Formula & System & Theory & Remark & Result \\
\hline
Al(hfac)I2 adsorbed on Al/Cu-terminated η2-CuAl(001) (axes b < c < a) & hfac: hexafluoroacetylacetonate & r2SCAN+rVV10//rev-vdW-DF2 & the same calculation in rev-vdW-DF2 missed its lab check & adsorption energy E$_{ads}$ (negative = bound) -3.18 eV; energy of formation with respect to Al(s), HI(g), H$_{2}$O(g), CH$_{4}$(g), HF(g) and H$_{2}$(g) 3.49 eV \\
elementary step SiH$_{4}$(ads) + Br(ads) → SiH$_{3}$(ads) + HBr(ads) on Si-terminated NbSi$_{2}$(10$\bar{1}$2) at a precoverage of 6.5 Br nm⁻² & 1.53 nm² cell & harmonic transition-state theory on optB88-vdW//rev-vdW-DF2 & the same calculation in rev-vdW-DF2 missed its lab check on clean surfaces' barriers; the surface itself rearranges; the barrier may be too high, as the path starts above the reactants' lowest state; the layer rearranges into a higher form than its reference, and a lower one may exist & log10 of the forward rate constant in s⁻¹ at 200 °C, per site at unit coverages -10.9; log10 of the forward rate constant in s⁻¹ at 300 °C, per site at unit coverages -7.0; log10 of the forward rate constant in s⁻¹ at 400 °C, per site at unit coverages -4.2; log10 of the reverse rate constant in s⁻¹ at 300 °C, per site at unit coverages -0.4 \\